Calculated properties

HSE12 run on tetragonal Hf5Se4 (I4/m, tetragonal) finished: density of states within about 0.2 eV of the Fermi level = 0.281 states/eV per atom
DFT (PBEsol) run on ZrIrAs (P-62m), (10-10) surface, 5.7 Å film (remark: doubtful: the cells may differ in a second way, such as a distortion that only some of them made, so their differences needn't come from the stated change) finished: density of states within about 0.2 eV of the Fermi level = 0.715 states/eV per atom
HSE06 hybrid DFT run on hexagonal LaRu (P6_3/mmc, hexagonal) finished: density of states within about 0.2 eV of the Fermi level = 0.352 states/eV per atom, mean Fermi velocity = 8.313 10⁵ m/s
r2SCAN-L run on rhombohedral TaMo6 (R-3m, rhombohedral) finished: density of states within about 0.2 eV of the Fermi level = 0.512 states/eV per atom
r2SCAN meta-GGA run on tetragonal Ni8Al (I4/mmm, tetragonal) finished: density of states within about 0.2 eV of the Fermi level = 0.942 states/eV per atom, spin polarisation near the Fermi level = -60.11 %, largest spin moment on one atom = 0.538 μB
r2SCAN meta-GGA run on rock-salt ThC (Fm-3m), (001) surface, 13.2 Å film finished: density of states within about 0.2 eV of the Fermi level = 0.296 states/eV per atom
DFT (PBEsol) run on triclinic Pd5Au4Ag2 (010) (P-1, triclinic), thickness t = 9.6 Å finished: density of states within about 0.2 eV of the Fermi level = 0.753 states/eV per atom
HSE06 hybrid DFT run on orthorhombic Co2Pt2Cu (Imm2, orthorhombic) finished: density of states within about 0.2 eV of the Fermi level = 0.339 states/eV per atom, spin polarisation near the Fermi level = -22.71 %, largest spin moment on one atom = 2.332 μB
r2SCAN+SOC run on cubic HfZrMoZn (110) (F-43m, cubic), thickness t = 9.3 Å finished: density of states within about 0.2 eV of the Fermi level = 0.854 states/eV per atom
PBEsol+D3(BJ)-ATM run on TaPt2, (001) slab, film thickness ca. 8 Å, Miller–Bravais indices {11-20} in the hexagonal parent, Al substitution at the outermost Ta positions finished: density of states within about 0.2 eV of the Fermi level = 0.594 states/eV per atom
DFT (PBEsol) run on CaSc4Pd5 (P4/mmm), (110) surface, 4.7 Å film finished: density of states within about 0.2 eV of the Fermi level = 0.697 states/eV per atom
HSE06 hybrid DFT run on hexagonal TaZn3 (0001) (P6_3/mmc, hexagonal), thickness t = 11.1 Å finished: density of states within about 0.2 eV of the Fermi level = 0.322 states/eV per atom
r2SCAN+rVV10 run on monoclinic PtSn2V2Se10 (Cm, monoclinic), 2D sheet, thickness of 2 layers (remark: not the ground state) finished: density of states within about 0.2 eV of the Fermi level = 0.297 states/eV per atom, spin polarisation near the Fermi level = 60.68 %, largest spin moment on one atom = 1.448 μB
DFT (PBEsol) run on BaFeSi3 (I4mm), (100) surface, 6.4 Å film finished: density of states within about 0.2 eV of the Fermi level = 0.769 states/eV per atom, spin polarisation near the Fermi level = -36.45 %, largest spin moment on one atom = 1.680 μB
LDA+SOC run on monoclinic PtSeTe (010) (P2_1/m, monoclinic), thickness t = 9.8 Å finished: density of states within about 0.2 eV of the Fermi level = 0.407 states/eV per atom
HSE06 hybrid DFT run on Nb (columbium), (111) slab, approximately 11 Å thick, with W on the outermost Nb sites finished: density of states within about 0.2 eV of the Fermi level = 0.897 states/eV per atom
DFT (PBEsol) run on CoNi2Cu (P4/mmm), (110) surface, 5.2 Å film finished: density of states within about 0.2 eV of the Fermi level = 1.242 states/eV per atom, spin polarisation near the Fermi level = -73.04 %, largest spin moment on one atom = 1.936 μB
DFT (PBEsol) run on monoclinic Bi3Te2Se2 (C2/m, monoclinic) finished: density of states within about 0.2 eV of the Fermi level = 0.374 states/eV per atom
r2SCAN meta-GGA run on orthorhombic Ti3MoPt (001) (Cmcm, orthorhombic), thickness t = 4.4 Å finished: density of states within about 0.2 eV of the Fermi level = 0.984 states/eV per atom
DFT (PBEsol) run on tetragonal SrInN (100) (P4/nmm, tetragonal), thickness t = 7.7 Å (remark: doubtful) finished: density of states within about 0.2 eV of the Fermi level = 0.278 states/eV per atom
DFT-LDA run on tetragonal RuPdGa2 (110) (P4/mmm, tetragonal), thickness t = 6.5 Å finished: density of states within about 0.2 eV of the Fermi level = 0.537 states/eV per atom
vdW-DF2 run on monoclinic TaWS3Se (Pm, monoclinic) finished: density of states within about 0.2 eV of the Fermi level = 0.429 states/eV per atom
HSE06 hybrid DFT run on W2CoPt (I4/mmm), (100) surface, 3.8 Å film finished: density of states within about 0.2 eV of the Fermi level = 0.729 states/eV per atom
r2SCAN meta-GGA run on Ta7Mo, (100) slab, t_film ≈ 9 Å, surface ∥ parent {110}_cubic finished: density of states within about 0.2 eV of the Fermi level = 1.085 states/eV per atom